Simulation summary

transition-state theory on HSE06-D3(BJ)//r²SCAN+rVV10 predicts that the etch step (*Si)2(*SiI)SiI + HF(g) → (*Si)2SiIF + *SiHI (HF breaking the Si-Si dimer bond) on dimerized Si(100)-(2×1) with one terminal Si-I bond per dimer atom (1.18 nm² cell) (remark: r2SCAN+rVV10 missed its lab check on barriers; a higher saddle may lie on the way; a lower path may exist; includes the strain of a crowded layer) has a log10 of the reaction rate per free site in s⁻¹ from the gas phase at 1 Torr and 25 °C of -34.7, a log10 of the reaction rate per free site in s⁻¹ from the gas phase at 1 Torr and 250 °C of -18.6, a log10 of the reaction rate per free site in s⁻¹ from the gas phase at 1 Torr and 600 °C of -9.8, a log₁₀ of the surface reaction rate constant k (s⁻¹) from the adsorbed state at 25 °C of -29.3 and a log₁₀ of the surface reaction rate constant k (s⁻¹) from the adsorbed state at 250 °C of -11.9. r2SCAN gives a (110)-oriented surface of NiGa (Pm-3m) (16.3 Å slab, relaxed in the 1×1 cell, cut between atomic planes 2.03 Å apart, with Ni and Ga outermost on both sides, for the outermost Ga atom) an out-of-plane displacement Δz from the bulk site (positive outward) of 0.15 Å, an in-plane shift Δr∥ from the bulk lattice site of 0.00 Å, a Bader charge of 0.25 e and a nearest Ga–Ni separation of 2.505 Å. PBEsol on HSE06 geometries predicts that the Si_{Zr}–v_{O} pair in monoclinic ZrO2 (charge +1, spin 1/2, on the O site with 3 Zr at a mean 2.09 Å, about C1 symmetry, nucleus: O with 3 Zr at 2.05 to 2.13 Å, 3.49 Å from the atom with the most spin) (remark: this charge is never the stable one) has a ¹⁷O hyperfine coupling (Axx + Ayy + Azz)/3 of -7.48 MHz, a uniaxial hyperfine constant b of the oxygen-17 nucleus (A∥ = a + 2b) of -2.90 MHz, a ¹⁷O quadrupole coupling constant of 0.75 MHz and a spin density integrated over the atom's Voronoi cell of 0.048 electrons. HSE06 gives V_Si near the Si3N4/Si(001) interface (1.2 Å into the Si from interface 1, at a site bonded to 2 N + 2 Si) (remark: one site in one model; the defect moves or rebonds away from this site; includes a wider rearrangement of the stack; its rebonding leaves an atom further out short of a bond; this method missed its lab check) a (0/-1) charge transition level above the Si VBM of 1.00 eV, a depth of the (0/-1) transition level below the Si conduction band edge of 0.13 eV, a (0/-1) charge transition level above the VBM of amorphous Si3N4 of 2.51 eV and an E_CBM(a-Si3N4) − ε(0/-1) of 1.93 eV.